Simulation summary

compound & symmetry & case & theory & remark & substitution energy E_sub [eV] \\
\hline
AlGa2InO6 & R3 & cadmium substituting for aluminum, 1 in 4 & LDA & doubtful: it includes the strain energy of another functional's geometry & 7.64 \\
SnZrHfSe6 & P3m1 & antimony substituting for selenium (site 1 of 6), 1 in 24 & optB86b-vdW & doubtful: it includes the strain energy of another functional's geometry & 1.39 \\
Ti2La2O7 & Cmc21 & gallium substituting for titanium (site 2 of 2), 1 in 8 & PBEsol & - & 6.12 \\
VTaS4 & P-6m2 & antimony substituting for tantalum, 1 in 4 & PBE+D3(BJ) & - & 4.68 \\
NaLiBa2H6 & Fm-3m & Cd substituting for Na, 1 in 4 & revTPSS & doubtful: it includes the strain energy of another functional's geometry & 2.01 \\
NiCuAl & P3m1 & Pt substituting for Ni, 1 in 9 & PBEsol & doubtful: it includes the strain energy of another functional's geometry & -0.77 \\
ZrSi2 & Fddd & gallium substituting for silicon, 1 in 24 & PET-OMat-S (machine-learned potential) & - & 0.39 \\
Zn2SeTe & P3m1 & P substituting for Se (site 2 of 3), 1 in 9 & LDA & - & 1.53 \\
GaAl2P2As & P3m1 & Hg substituting for Al (next to 3 As and 1 P), 1 in 8 & PBEsol & - & 1.92 \\
wurtzite MgTe & - & antimony substituting for tellurium, 1 in 18 & PBE & doubtful: it includes the strain energy of another functional's geometry & 2.42 \\
GaLi5N2Te & P4/mmm & antimony substituting for tellurium, 1 in 4 & PBEsol & - & 1.67 \\
InGa2N3 & P3m1 & Cd substituting for In (site 1 of 2), 1 in 6 & PBEsol & - & 2.01 \\
3R-Nb2CS2 & - & chlorine substituting for sulfur, 1 in 14 & r²SCAN+D3(BJ) & - & -0.57 \\
Zn2MgO3 & P3m1 & indium substituting for zinc (site 4 of 4), 1 in 12 & PBEsol & doubtful & 0.94 \\
Ba3ZrTi2O9 & Cmm2 & F substituting for O (next to 2 Ti), 1 in 18 & AM05 & doubtful: it includes the strain energy of another functional's geometry & -0.17 \\
TiSi2O6 & C2 & niobium substituting for titanium, 1 in 4 & r²SCAN+rVV10 & doubtful: it includes the strain energy of another functional's geometry & 3.30 \\